Computed values

4H-silicon carbide (space group P63mc), complex of a substitutional As impurity at the Si site and a Si monovacancy, 4H polytype, charge -2, spin 1/2, on the quasi-cubic site of Si and the quasi-cubic site of Si, about C1 symmetry, nucleus: C with 4 Si at 1.88 to 1.90 Å, 2.91 Å from the atom with the most spin | DD-PBE0 on HSE06 geometries | isotropic ¹³C hyperfine coupling a 14.7 MHz | axial ¹³C hyperfine coupling b (A∥ = a + 2b) 5.71 MHz | net spin on the atom (in its Voronoi cell) 0.049 electrons
carbon (space group Fd-3m), substitutional Mg impurity, charge 0, spin 1, about C3v symmetry, nucleus: C with 4 C at 1.53 to 1.54 Å, 3.7 Å from the atom with the most spin, mean of 6 alike | HSE06 | isotropic ¹³C hyperfine coupling a 2.77 MHz | axial ¹³C hyperfine coupling b (A∥ = a + 2b) 0.77 MHz | net spin on the atom (in its Voronoi cell) 0.009 electrons | net s spin on the atom (in its PAW sphere) 0.001 electrons | net p spin on the atom (in its PAW sphere) 0.006 electrons